compound & case & method & remark & net W deposition per ALD cycle at 100 °C [atoms/nm²] \\
\hline
ABC-type thermal ALD of W on W(110) (A = W(CH3)6, B = O2, C = CH3OH) & doses: 10 Pa for 2 s then 100 Pa for 10 s then 100 Pa for 10 s, with 5 s purges & a mean-field microkinetic model on optB88-vdW//rev-vdW-DF2 (worse than guessing on published processes) & this model missed its lab check; the model has no sink for the precursor's carbon, so any that stays limits growth; saturation is unsure, as dense layers rebuild the surface; self-limited growth, with solid W17O47 favoured & 0.75 \\